* Mg2Cd6S5Se3 (P3m1), on the lattice of Mg2Zn6S5Se3: hybrid DFT (HSE06) computed energy gap 2.18 eV
* Ti4AlC2Te (P-6m2), on the lattice of Ti4AlC2Se: DFT-PBEsol computed energy gap 0.00 eV
* PdCoNi2Si8 (R-3m, #166), P = 6 GPa: hybrid DFT (HSE06) computed energy gap 0.00 eV
* Ca2VO4 (Pbam, #55), (010)-layered antiferromagnetic order: DFT-PBEsol computed energy gap 0.21 eV
* Ge3As2Sb (C2/m, #12), biaxially strained by -1.5% in the (001) plane: HSE06+D3 computed energy gap 0.56 eV
* ordered LiAl0.25Ga0.75O2 (P1, #1): r2SCAN+rVV10 computed energy gap 4.28 eV
* V12Cu3Ni (I4/mmm, #139), constrained to the Ti12Cu3Ni lattice: HSE12s computed energy gap 0.00 eV
* Cu2MoCl6 (R-3), +0.75% biaxial strain in the (0001) plane: rev-vdW-DF2 computed energy gap 0.00 eV
* CsBiCl6 (R-3m, #166): SCAN computed energy gap 0.93 eV
* Mg3CuN (Pm-3m, #221): hybrid DFT (HSE06) computed energy gap 0.00 eV
* ordered Sr0.75Ca0.25O3 (C2, #5), +1.8% shear deformation between [010] and [001]: DFT-PBEsol computed energy gap 2.30 eV
* FeCoNi2 (Imm2): MVS computed energy gap 0.00 eV
* Mn4NiC2As (P-6m2, #187): hybrid DFT (HSE06) computed energy gap 0.00 eV
* NbSn2SSe5 (P3m1, #156), P = 6 GPa: HSE06+D3(BJ) computed energy gap 0.00 eV
* krypton (P63/mmc, #194): ωB97X computed energy gap 12.92 eV; vs experiment: Kr (solid): band gap 11.6 eV (direct)
* TiCu3 (Pm-3m, #221): HSE03 computed energy gap 0.00 eV